With r²SCAN on HSE06 geometries, we obtain for the Ge-Li pair (Ge(Al)–Li(Al)) in AlN (charge +1, spin 1, about C1 symmetry, nucleus: Al with 4 N at 1.87 to 1.90 Å, 4.62 Å from the atom with the most spin) (remark: the ground state is unsure) an aluminum-27 nuclear quadrupole coupling eQV_zz/h of 4.76 MHz and a spin-up minus spin-down electron count in the atom's Voronoi cell of -0.005 electrons.
Calculations on the Si-Si pair (Si(Al)–Si(Al)) in theta-Al2O3 [C2/m, no. 12] (charge -1, spin 1/2, on the Al site with 4 O at a mean 1.77 Å and the Al site with 6 O at a mean 1.93 Å, about Cs symmetry, nucleus: Al with 4 O at 1.77 to 1.82 Å, 2.72 Å from the atom with the most spin, mean of 2 alike) with r²SCAN on HSE06 geometries (remark: this charge is never the stable one) yield an aluminum-27 nuclear quadrupole coupling eQV_zz/h of -2.98 MHz and a spin-up minus spin-down electron count in the atom's Voronoi cell of 0.149 electrons.